Computed values

Q: What does r2SCAN+rVV10 with HSE06 band edges give for P63/mmc La(0001) on F-43m BAs(111)A, fit 3 (remark: this method failed a lab check: a barrier's change between two metals on one substrate)?
A: The Schottky barrier height for electrons is 0.977 eV and the Schottky barrier height for holes is 0.778 eV.

Task: estimate the r2SCAN+rVV10 with HSE06 band edges result for SrO(100) covered by VH2(111) (remark: this method failed a lab check: a barrier's change between two metals on one substrate).
Answer: Schottky barrier height for electrons 1.62 eV and Schottky barrier height for holes 3.15 eV

Task: estimate the r2SCAN+rVV10 with HSE06 band edges result for cubic ZnS(100) covered by Ir(100), coincidence cell 2 (remark: this method failed a lab check: a barrier's change between two metals on one substrate).
Answer: Schottky barrier height for electrons 1.94 eV and Schottky barrier height for holes 1.46 eV

Q: What does r2SCAN with HSE06 band edges give for HfC/Ga2AsSb(110) (remark: this method failed a lab check: a barrier's change between two contacts on one III–V crystal; this method failed a lab check: a barrier's change between two nitrides or other such compounds on Si or Ge)?
A: The Schottky barrier height for electrons is -0.106 eV and the Schottky barrier height for holes is 0.517 eV.

Q: What does r2SCAN+rVV10 with HSE06 band edges give for NaTaO3(120) covered by Pt(111)?
A: The Schottky barrier height for electrons is 1.18 eV.

Q: What does r2SCAN+rVV10 with HSE06 band edges give for α-In2Se3 monolayer (tetrahedral In down) on a Mo(111) electrode (remark: the sheet didn't stay whole; this method failed a lab check: a barrier's change between two contacts, against spectra)?
A: The Schottky barrier height for electrons is 0.419 eV and the Schottky barrier height for holes is 1.12 eV.

Task: estimate the r2SCAN+rVV10 with HSE06 band edges result for AlGaN2(010) [wurtzite (10-10)] covered by Al(100), coincidence cell 4 (remark: this method failed a lab check: a barrier's change between two metals on one substrate).
Answer: Schottky barrier height for electrons 1.76 eV and Schottky barrier height for holes 2.62 eV

Q: What does r2SCAN+rVV10 with HSE06 band edges give for cubic ZnS(111)A covered by PtIn2(111), coincidence cell 3 (remark: this method failed a lab check: a barrier's change between two metals on one substrate)?
A: The Schottky barrier height for electrons is 1.84 eV and the Schottky barrier height for holes is 1.57 eV.

Q: What does r2SCAN+rVV10 with HSE06 band edges give for WSe2 monolayer on a Sb(01-12) electrode (remark: this method failed a lab check: a barrier's change between two contacts, against spectra)?
A: The Schottky barrier height for electrons is 0.724 eV and the Schottky barrier height for holes is 1.03 eV.

Q: What does r2SCAN+rVV10 with HSE06 band edges give for Fm-3m Pt(110) on Fd-3m La2Hf2O7(110) (remark: this method failed a lab check: a barrier's change between two metals on one substrate)?
A: The Schottky barrier height for electrons is 2.83 eV and the Schottky barrier height for holes is 3.07 eV.

Q: What does r2SCAN+rVV10 with HSE06 band edges give for CdF2(111) covered by LaZn5(10-10) (remark: this method failed a lab check: a barrier's change between two metals on one substrate)?
A: The Schottky barrier height for electrons is 0.376 eV and the Schottky barrier height for holes is 4.85 eV.

Task: estimate the r2SCAN+rVV10 with HSE06 band edges result for Rh(001) on BeO(11−20) (wurtzite structure).
Answer: Schottky barrier height for electrons 5.48 eV

Q: What does r2SCAN+rVV10 with HSE06 band edges give for MgO(100) covered by Cu(111) (remark: this method failed a lab check: a barrier's change between two metals on one substrate)?
A: The Schottky barrier height for electrons is 3.61 eV and the Schottky barrier height for holes is 3.09 eV.

Task: estimate the r2SCAN+rVV10 with HSE06 band edges result for tetragonal ZrO2(100) covered by WN(10-10), coincidence cell 4 (remark: this method failed a lab check: a barrier's change between two metals on one substrate).
Answer: Schottky barrier height for electrons 2.63 eV and Schottky barrier height for holes 3.06 eV

Task: estimate the r2SCAN with hybrid band edges result for the amorphous Ta0.6Al0.4O1.8N0.2/GaN interface (remark: a learned potential made the glass; this method failed a lab check: barrier for electrons).
Answer: barrier height for electrons going from the semiconductor to the insulator 1.33 eV

Task: estimate the r2SCAN+rVV10 with HSE06 band edges result for MgCl2(0001) covered by In(101) (remark: this method failed a lab check: a barrier's change between two metals on one substrate).
Answer: Schottky barrier height for electrons 1.69 eV and Schottky barrier height for holes 5.31 eV

Task: estimate the r2SCAN with HSE06 band edges result for Sr/Ge(111) (remark: this method failed a lab check: a barrier's change between two nitrides or other such compounds on Si or Ge).
Answer: Schottky barrier height for electrons 0.648 eV and Schottky barrier height for holes 0.00486 eV

Q: What does r2SCAN+rVV10 with HSE06 band edges give for Cr2O3(0001) covered by Al(111) (remark: this method failed a lab check: a barrier's change between two metals on one substrate)?
A: The Schottky barrier height for electrons is 1.56 eV and the Schottky barrier height for holes is 2.99 eV.

Task: estimate the r2SCAN+rVV10 with HSE06 band edges result for I4/mmm Pt2Si(112) on F-43m BeS(110) (remark: this method failed a lab check: a barrier's change between two metals on one substrate).
Answer: Schottky barrier height for electrons 1.72 eV and Schottky barrier height for holes 2.36 eV

Q: What does r2SCAN+rVV10 with HSE06 band edges give for Pnma Cr3C2(001) on P-3m1 MgO2H2(0001) (remark: this method failed a lab check: a barrier's change between two metals on one substrate)?
A: The Schottky barrier height for electrons is 3.01 eV and the Schottky barrier height for holes is 3.54 eV.

Q: What does r2SCAN+rVV10 with HSE06 band edges give for MoO3(100) covered by NiSb2(110) (remark: this method failed a lab check: a barrier's change between two metals on one substrate)?
A: The Schottky barrier height for electrons is 0.252 eV and the Schottky barrier height for holes is 2.95 eV.

Task: estimate the r2SCAN with HSE06 band edges result for TiAl/InAs(110) (remark: this method failed a lab check: a barrier's change between two contacts on one III–V crystal; this method failed a lab check: a barrier's change between two nitrides or other such compounds on Si or Ge).
Answer: Schottky barrier height for electrons -0.463 eV and Schottky barrier height for holes 0.712 eV

Task: estimate the r2SCAN+rVV10 with HSE06 band edges result for B(10-11) covered by Cu3Al(001) (remark: this method failed a lab check: a barrier's change between two metals on one substrate).
Answer: Schottky barrier height for electrons 1.39 eV and Schottky barrier height for holes 0.667 eV

Q: What does r2SCAN+rVV10 with HSE06 band edges give for TiS3 monolayer on a Mg(0001) electrode (remark: the sheet didn't stay whole; this method failed a lab check: a barrier's change between two contacts, against spectra)?
A: The Schottky barrier height for electrons is -0.0699 eV and the Schottky barrier height for holes is 1.19 eV.